sinoite (disilicon dinitride oxide), Er at the Si position by r2SCAN -> unpaired electrons outside 4f shells (charge +3) 0.0, unpaired electrons outside 4f shells (charge 0) 1, unpaired electrons outside 4f shells (charge -1) 0.0